According to WC, zinc-blende SiC has a ΔE relative to P3m1 of 0.62 meV atom⁻¹. According to revPBE, CuPt-ordered InGaSb2 (R3m) has a ΔE relative to P3m1 of -11.60 meV atom⁻¹. According to DFT-PBEsol, Zn2SSe (P-4m2) has a ΔE relative to P3m1 of -3.23 meV atom⁻¹. At the MACE-MPA-0 (machine-learned potential) level, trigonal MgZn2O3 (P-3m1) shows a ΔE relative to P3m1 of 72.56 meV atom⁻¹. According to DFT-PBEsol, orthorhombic LaScO3 (Pnma) (remark: doubtful: it includes the strain energy of another functional's geometry) has a ΔE relative to P3m1 of -210.7 meV atom⁻¹. According to Stillinger-Weber (force field), cubic ZnS has a ΔE relative to P3m1 of 0.00 meV atom⁻¹. According to DFT (LDA), hexagonal SiGe (P6_3/mmc) (remark: doubtful: it includes the strain energy of another functional's geometry) has a ΔE relative to P3m1 of 262.0 meV atom⁻¹. According to DFT-r2SCAN, In2PAs (P-4m2) has a ΔE relative to P3m1 of -6.33 meV atom⁻¹. At the DFT-PBE level, rhombohedral CdZnSe2 (R3m) shows a ΔE relative to P3m1 of -3.26 meV atom⁻¹. According to DFT-PBE, hexagonal AgSn (P6_3/mmc) (remark: doubtful: it includes the strain energy of another functional's geometry) has a ΔE relative to P3m1 of -60.54 meV atom⁻¹. According to DFT-r2SCAN, hexagonal LiAlO2 (P6_3/mmc) has a ΔE relative to P3m1 of -33.30 meV atom⁻¹. According to PET-MAD-S 1.6 (machine-learned potential), tetragonal InGaTe2 (I4cm) (remark: doubtful: it includes the strain energy of another functional's geometry) has a ΔE relative to P3m1 of 84.71 meV atom⁻¹.